* otherwise uncovered Si0.5Ge0.5(001)-2×1, commensurate with the silicon lattice at −2.0% strain, reaction CH2* → CH* + H* (decomposition of an adsorbed fragment; the group's H moves to a surface Ge atom that is bonded to its site) bridging neighbouring atoms of two dimers in one row (Si and Si), A = 2.36 nm² per surface cell: transition-state theory on r2SCAN+rVV10 (remark: this method missed its lab check on barriers; a state with two lone dangling bonds may have a lower, spin-polarized form; one random arrangement of the alloy; other bonds change too; the path was followed in a higher electronic state) log₁₀ of the first-order rate constant for barrier crossing at 400 °C, in s⁻¹ -2.6, log₁₀ of the first-order rate constant for barrier crossing at 600 °C, in s⁻¹ 1.1, log₁₀ of the first-order rate constant for barrier crossing at 800 °C, in s⁻¹ 3.5, log₁₀ of the first-order rate constant for barrier crossing at 1000 °C, in s⁻¹ 5.1
* Nb(110) with a terrace F coverage of 0.8 nm⁻², etch step *NbF4 + *F → NbF5(g) (the Nb is an adatom, and takes F from the terrace), surface area of 1.23 nm² per cell: transition-state theory on r2SCAN+rVV10 (remark: not checked against measurements; a higher saddle may lie on the way; the products lie above the transition state) log10 of the barrier-crossing rate constant in s⁻¹ at 25 °C 0.5, log10 of the barrier-crossing rate constant in s⁻¹ at 250 °C 5.7, log10 of the barrier-crossing rate constant in s⁻¹ at 600 °C 8.5
* hexagonal La2O3(0001) hydroxylated to 10.0 OH/nm², reaction O-H* + Ta(NMe2)5 → O-Ta(NMe2)4* + HNMe2 (first ligand exchange), A = 1.20 nm² per surface cell: transition-state theory on rev-vdW-DF2//r2SCAN+rVV10 (remark: r2SCAN+rVV10 missed its lab check on barriers) log10(k/s⁻¹) from the adsorbed state at 100 °C 11.3, log10(k/s⁻¹) from the adsorbed state at 200 °C 11.6, log10(k/s⁻¹) from the adsorbed state at 300 °C 11.8, log10(k/s⁻¹) from the adsorbed state at 400 °C 12.0
* clean Ta(110), reaction MoCl4* → MoCl3* + Cl* (further dissociation; following MoCl5 → MoCl4* + Cl*; the grafted Mo is bonded to four Ta of the surface), A = 1.23 nm² per surface cell: transition-state theory on r2SCAN+rVV10 (remark: not checked against measurements; a lower path may exist; the starting surface has a lower form) log₁₀ of the first-order rate constant for barrier crossing at 100 °C, in s⁻¹ 11.3, log₁₀ of the first-order rate constant for barrier crossing at 200 °C, in s⁻¹ 11.7, log₁₀ of the first-order rate constant for barrier crossing at 300 °C, in s⁻¹ 11.9, log₁₀ of the first-order rate constant for barrier crossing at 400 °C, in s⁻¹ 12.0
* β-Si3N4(0001) with respective NH2 and NH surface densities of 6.0 and 6.0 nm⁻², reaction N-H* + N-InMe2* → (N)2InMe* + CH4 (later ligand exchange; following N-H* + InMe3 → N-InMe2* + CH4; the grafted In is bonded to one N and two NH2 of the surface), in-plane supercell area of 1.50 nm²: transition-state theory on r2SCAN+rVV10 (remark: this method missed its lab check on barriers) base-10 logarithm of the rate constant in s⁻¹ for crossing the activation barrier at 100 °C -2.6, base-10 logarithm of the rate constant in s⁻¹ for crossing the activation barrier at 200 °C 0.6, base-10 logarithm of the rate constant in s⁻¹ for crossing the activation barrier at 300 °C 2.8, base-10 logarithm of the rate constant in s⁻¹ for crossing the activation barrier at 400 °C 4.3
* OH/H-terminated Ge(100)-(2×1), one of each per dimer, with all OH groups on the same side of the dimer row, reaction O-H* + Ta(NMe2)5 → O-Ta(NMe2)4* + HNMe2 (first ligand exchange), A = 1.28 nm² per surface cell: transition-state theory on rev-vdW-DF2//r2SCAN+rVV10 (remark: r2SCAN+rVV10 missed its lab check on barriers) log10(k/s⁻¹) from the adsorbed state at 100 °C 12.0, log10(k/s⁻¹) from the adsorbed state at 200 °C 12.0, log10(k/s⁻¹) from the adsorbed state at 300 °C 12.1, log10(k/s⁻¹) from the adsorbed state at 400 °C 12.1
* rutile SnO2(110), hydroxylated with 4.7 terminal OH/nm² and 4.7 bridging OH/nm², reaction O-H* + TiCl4 → O-TiCl3* + HCl (first ligand exchange), A = 1.29 nm² per surface cell: transition-state theory on r2SCAN+rVV10 (remark: this method missed its lab check on barriers; sensitive to the slab's thickness; the saddle may be that of another motion) log10 of the rate constant in s⁻¹ from an intermediate at 100 °C 2.8, log10 of the rate constant in s⁻¹ from an intermediate at 200 °C 5.3, log10 of the rate constant in s⁻¹ from an intermediate at 300 °C 6.9, log10 of the rate constant in s⁻¹ from an intermediate at 400 °C 8.1
* H-covered InN(0001), reaction N2H4(g) + H* → N2H3* + H2(g) (exchange with a surface group; the molecule's H atom bonds to the surface group's H atom, and the rest of the molecule stays on the surface) at a surface In atom, H on three top atoms in four, 1.30 nm² cell: transition-state theory on HSE06-D3(BJ)//r2SCAN+rVV10 (remark: not checked against measurements; other bonds change too) log10(k/s⁻¹) from the adsorbed state at 400 °C 6.8, log10(k/s⁻¹) from the adsorbed state at 550 °C 8.0, log10(k/s⁻¹) from the adsorbed state at 700 °C 8.8
* otherwise clean Si(001)-2×1 with rebonded SB steps, reaction GeH3* → GeH2* + H* (decomposition of an adsorbed fragment; the group's H moves to a surface Si atom that is two bonds from its site, and its Ge atom bonds to a surface Si atom that is bonded to its site) at two neighbouring rebonded atoms at a step's foot (Si-GeH3 and Si-H), 4.73 nm² cell: transition-state theory on rev-vdW-DF2//r2SCAN+rVV10 (remark: r2SCAN+rVV10 missed its lab check on barriers; a bare dimer is flat rather than buckled in some state; a spin crossing wasn't calculated; its electronic state is in doubt; the steps were kept buckled, though a level form with spins is lower in some methods) log₁₀ of the first-order rate constant for barrier crossing at 400 °C, in s⁻¹ 9.3, log₁₀ of the first-order rate constant for barrier crossing at 600 °C, in s⁻¹ 10.1, log₁₀ of the first-order rate constant for barrier crossing at 800 °C, in s⁻¹ 10.6, log₁₀ of the first-order rate constant for barrier crossing at 1000 °C, in s⁻¹ 10.9
* hydroxylated bixbyite In2O3(111), with 3.4 bridging OH per nm², reaction OH* + H2S → SH* + H2O (surface group's replacement), 1.78 nm² cell: transition-state theory on HSE06-D3(BJ)//r2SCAN+rVV10 (remark: not checked against measurements; a barrierless path may exist; the product isn't quite the equation's; the saddle may be that of another motion) log10 of the rate constant in s⁻¹ from an intermediate at 100 °C 9.5, log10 of the rate constant in s⁻¹ from an intermediate at 200 °C 10.1, log10 of the rate constant in s⁻¹ from an intermediate at 300 °C 10.5, log10 of the rate constant in s⁻¹ from an intermediate at 400 °C 10.7
* clean ZnS(110) in the B3 (zinc-blende) structure, etch step ClF3(g) → ClF2 (on 1 S and 1 Zn) + F (on 1 Zn) (ClF3 breaking its Cl-F bond), surface area of 1.22 nm² per cell: transition-state theory on r2SCAN+rVV10 (remark: not checked against measurements; a barrierless path may exist) log10(k/s⁻¹) from the adsorbed state at 25 °C 11.1, log10(k/s⁻¹) from the adsorbed state at 250 °C 11.6, log10(k/s⁻¹) from the adsorbed state at 600 °C 11.9
* RuAl(110) with 4.0 chlorine atoms per square nanometre on the terrace, etch step *RuCl + *Cl → RuCl2(g) (the Ru is an adatom, and takes Cl from the terrace), surface area of 1.00 nm² per cell: transition-state theory on r2SCAN+rVV10 (remark: not checked against measurements; its electronic state is in doubt; r2SCAN+rVV10's magnetism here may be an artefact; the products lie above the transition state) log10 of the barrier-crossing rate constant in s⁻¹ at 25 °C 1.0, log10 of the barrier-crossing rate constant in s⁻¹ at 250 °C 6.3, log10 of the barrier-crossing rate constant in s⁻¹ at 600 °C 9.2
* α-cristobalite SiO2(101) with 4.9 single silanols per nm², reaction O-Ta(NMe2)4* + H2O + H2O → O-Ta(NMe2)3(OH)* + HNMe2 + H2O (co-reactant's ligand exchange; following O-H* + Ta(NMe2)5 → O-Ta(NMe2)4* + HNMe2; the grafted Ta is bonded to one O of the surface), 1.63 nm² cell: transition-state theory on rev-vdW-DF2//r2SCAN+rVV10 (remark: r2SCAN+rVV10 missed its lab check on barriers; a barrierless path may exist; the products lie above the transition state) log10(k/s⁻¹) from the adsorbed state at 100 °C 8.5, log10(k/s⁻¹) from the adsorbed state at 200 °C 9.0, log10(k/s⁻¹) from the adsorbed state at 300 °C 9.3, log10(k/s⁻¹) from the adsorbed state at 400 °C 9.5
* clean β-Mo2N(001) surface, etch step *NH + HBr(g) → Br (on 3 Mo) + *NH-H (HBr splitting its H-Br bond; once the site has reacted with 1 HBr), surface area of 1.44 nm² per cell: transition-state theory on rev-vdW-DF2//r2SCAN+rVV10 (remark: not checked against measurements; a barrierless path may exist; a higher saddle may lie on the way; a lower path may exist; its electronic state is in doubt; r2SCAN+rVV10's magnetism here may be an artefact; the saddle covers only a later part of the step; the surface is metastable, as it has a lower form) log10(k/s⁻¹) from the start of the reaction path at 25 °C -11.9, log10(k/s⁻¹) from the start of the reaction path at 250 °C -1.2, log10(k/s⁻¹) from the start of the reaction path at 600 °C 4.5
* GaAs(001)-β2(2×4), clean, reaction Sb(CH3)3(g) → Sb(CH3)2* + CH3* (dissociative adsorption) at the two atoms of one dimer (bare As and bare As), at a top dimer, A_cell = 2.55 nm²: transition-state theory on HSE06-D3(BJ)//r2SCAN+rVV10 (remark: r2SCAN+rVV10 missed its lab check on barriers; a higher saddle may lie on the way; the adsorbed state is at another site) log10(k/s⁻¹) from the adsorbed state at 400 °C -11.6, log10(k/s⁻¹) from the adsorbed state at 550 °C -7.2, log10(k/s⁻¹) from the adsorbed state at 700 °C -4.0
* otherwise uncovered (110) surface of AlAs, reaction Ga(C2H5)2* → GaC2H5* + H* + C2H4(g) (β-hydride elimination; the group's β H atom goes to a surface Al atom that is three or more bonds from its site) at two bonded surface atoms (Al-H and As-Ga(C2H5)2), A = 1.36 nm² per surface cell: transition-state theory on RPBE//r2SCAN+rVV10 (remark: not checked against measurements) log₁₀ of the first-order rate constant for barrier crossing at 400 °C, in s⁻¹ 3.9, log₁₀ of the first-order rate constant for barrier crossing at 550 °C, in s⁻¹ 5.5, log₁₀ of the first-order rate constant for barrier crossing at 700 °C, in s⁻¹ 6.6
* otherwise uncovered (110) surface of AlSb, reaction H* + H* → H2(g) (recombinative desorption) at two bonded surface atoms (Al-H and Sb-H), A = 1.61 nm² per surface cell: transition-state theory on HSE06-D3(BJ)//r2SCAN+rVV10 (remark: r2SCAN+rVV10 missed its lab check on barriers) log₁₀ of the first-order rate constant for barrier crossing at 400 °C, in s⁻¹ 5.3, log₁₀ of the first-order rate constant for barrier crossing at 550 °C, in s⁻¹ 6.7, log₁₀ of the first-order rate constant for barrier crossing at 700 °C, in s⁻¹ 7.7
* hydroxylated α-Al2O3(0001), with 15.3 bridging OH per nm², reaction Co(CO)3(NO) → Co(CO)2(NO)* + CO (neutral ligand's displacement), 1.37 nm² cell: transition-state theory on HSE06-D3(BJ)//r2SCAN+rVV10 (remark: not checked against measurements; its electronic state is in doubt) log10(k/s⁻¹) from the adsorbed state at 300 °C 2.5, log10(k/s⁻¹) from the adsorbed state at 400 °C 4.1
* GaN(0001) with 75 % Cl coverage relative to top-layer Ga, ligand transfer Cl* + Hhfac → hfac* + HCl, which hands hfac to a top Ga atom (originally bonded to 3 N and 2 Cl), surface area of 1.05 nm² per cell: transition-state theory on rev-vdW-DF2//r2SCAN+rVV10 (remark: r2SCAN+rVV10 missed its lab check on barriers; a higher saddle may lie on the way; a lower path may exist; the polar slab has an unscreened field) log10(k/s⁻¹) from the adsorbed state at 150 °C -6.7, log10(k/s⁻¹) from the adsorbed state at 250 °C -3.2, log10(k/s⁻¹) from the adsorbed state at 350 °C -0.7
* m-HfO2(-111) carrying 2.3 terminal OH/nm², 2.3 bridging OH/nm² and 2.3 H2O/nm², reaction O-H* + SiH2(NEt2)2 → O-SiH2(NEt2)* + HNEt2 (first ligand exchange), A = 1.31 nm² per surface cell: transition-state theory on HSE06-D3(BJ)//r2SCAN+rVV10 (remark: r2SCAN+rVV10 missed its lab check on barriers; a lower path may exist; other bonds change too) log10(k/s⁻¹) from the adsorbed state at 100 °C -1.9, log10(k/s⁻¹) from the adsorbed state at 200 °C 1.2, log10(k/s⁻¹) from the adsorbed state at 300 °C 3.1, log10(k/s⁻¹) from the adsorbed state at 400 °C 4.5
* clean Co(0001), reaction WF4* → WF3* + F* (further dissociation; following WF6 → WF5* + F* and then WF5* → WF4* + F*; the grafted W is bonded to five Co of the surface), A = 0.84 nm² per surface cell: transition-state theory on RPBE//r2SCAN+rVV10 (remark: not checked against measurements; a higher saddle may lie on the way) log₁₀ of the first-order rate constant for barrier crossing at 100 °C, in s⁻¹ -0.5, log₁₀ of the first-order rate constant for barrier crossing at 200 °C, in s⁻¹ 2.5, log₁₀ of the first-order rate constant for barrier crossing at 300 °C, in s⁻¹ 4.4, log₁₀ of the first-order rate constant for barrier crossing at 400 °C, in s⁻¹ 5.8
* bare (001)-oriented monoclinic ZrO2 surface, etch step *ZrBr + HBr(g) → *ZrBr-Br + H (on 1 O), where Br is shared with Zr (HBr splitting its H-Br bond; once the site has reacted with 1 HBr), simulation cell of 1.07 nm²: transition-state theory on rev-vdW-DF2//r2SCAN+rVV10 (remark: not checked against measurements; a lower path may exist; the saddle may be that of another motion; the surface is metastable, as it has a lower form) log10(k/s⁻¹) for barrier crossing from the adsorbed state at 25 °C 9.7, log10(k/s⁻¹) for barrier crossing from the adsorbed state at 250 °C 11.1, log10(k/s⁻¹) for barrier crossing from the adsorbed state at 600 °C 11.8
* Re(0001) with a terrace O coverage of 1.0 nm⁻², etch step *Re + *O → ReO(g) (the Re is an adatom, and takes O from the terrace), surface area of 1.05 nm² per cell: transition-state theory on rev-vdW-DF2//r2SCAN+rVV10 (remark: not checked against measurements; the products lie above the transition state) log10 of the barrier-crossing rate constant in s⁻¹ at 25 °C -12.3, log10 of the barrier-crossing rate constant in s⁻¹ at 250 °C -1.2, log10 of the barrier-crossing rate constant in s⁻¹ at 600 °C 4.8
* clean (110)-oriented InP surface, reaction H2S(g) → SH* + H* (dissociative adsorption; SH goes to the In atom and H to the P atom) at two top atoms that face each other across a trough (bare In and bare P), in-plane supercell area of 1.47 nm²: transition-state theory on RPBE//r2SCAN+rVV10 (remark: r2SCAN+rVV10 missed its lab check on barriers) log10(k/s⁻¹) from the adsorbed state at 400 °C 11.7, log10(k/s⁻¹) from the adsorbed state at 550 °C 11.9, log10(k/s⁻¹) from the adsorbed state at 700 °C 12.0